Calculated properties

crystal & symmetry & system & functional & remark & result & experimental value \\
\hline
MoGeSi & Pmn21 & (100) surface, 6.7 Å film & DFT (PBE) & doubtful: it includes the strain energy of another functional's geometry & surface energy 1.97 J/m² & - \\
PtSeTe & P-3m1 & (10-10) surface, 17.0 Å film & PET-OMAD-S (machine-learned potential) & - & surface energy 0.75 J/m² & - \\
TiMnI6 & R3, no. 146 & nanosheet, 2-layer stack & DFT-LDA & - & electron affinity 5.41 eV & - \\
Ti2Mo5 & C2/m & - & EAM (force field) & without LO-TO splitting & highest zone-center phonon frequency 308 cm⁻¹ & - \\
MgO & Pm-3n, no. 223 & (001) face, film thickness 6.6 Å & DFT (PBE) & - & electron affinity 3.85 eV & MgO (Fm-3m): electron affinity = 1 eV \\
MoW3S4Se4 & Pmm2, no. 25 & point defect W_S^0 (next to 1 Mo and 2 W), calculated in a cell of 24 atoms & DFT-LDA & - & net spin moment of the cell 2 μB; largest spin moment on one atom 1.392 μB & - \\
Y2ScInN4 & P4mm & C substituting for N (next to 4 In, 1 Sc and 1 Y), 1 in 16 & DFT (PBEsol) & - & lattice constant a 3.341 Å; lattice constant c 9.510 Å; mean distance from the doped site to its 6 nearest neighbours 2.344 Å; change in volume per atom 0.659 % & - \\
InB3P2Sb2 & R3m & (11-20) surface, 3.7 Å film & DFT (PBE) & - & ionization potential 4.96 eV & - \\